We ran r2SCAN+rVV10 on HI2O5F in P1 and found that its net spin moment is 0.0 Bohr magnetons per atom.

When AlSi6 in P-3m1 is calculated with r2SCAN, the net spin moment is 0.0 Bohr magnetons per atom.

When MoH₂F₈ in C2 is calculated with r2SCAN+rVV10, the formation energy per atom is -2.3 eV per atom.

When K₆CaPbSc₄S₁₂ in P1̄ is calculated with HSE06, the cell volume per atom is 24 Å3/atom.

When the (321) surface of LuCr2Ga4 in I4/mmm is calculated with r2SCAN, the surface energy σ is 1.2 J m-2.

We ran r2SCAN on Sr₃Fe₂Sc₂As₂O₅ in I4/mmm and found that its calculated lowest direct bandgap is 0.74 eV.

When NiIn₂GeO₆ in P2₁/c is calculated with r2SCAN+U, the crystal density is 7.24 g cm⁻³ and the energy above the convex hull of competing phases is 51 meV per atom.

When LiBe4N3 in R-3m is calculated with r2SCAN, the crystal density is 2.52 g cm⁻³, the energy above the convex hull of competing phases is 22 meV per atom and the cohesion energy is 5.01 eV per atom.

We ran r2SCAN on CoAl₂ in P2₁/c and found that its crystal density is 4.95 g cm⁻³, its energy above the convex hull of competing phases is 135 meV per atom, its cohesion energy is 4.27 eV per atom and its DOS at E_F is 0.34 per eV per atom.

We ran r2SCAN on ordered Hf₀.₅Zr₁.₅C in Cmmm and found that its calculated band gap E_g is 0.0 eV.

When Sc₇Pd₃H₅ in P6₃mc is calculated with r2SCAN, the formation energy per atom is -0.6 eV per atom.

We ran r2SCAN on VNiSb in I4/mmm and found that its formation energy per atom is -0.2 eV per atom.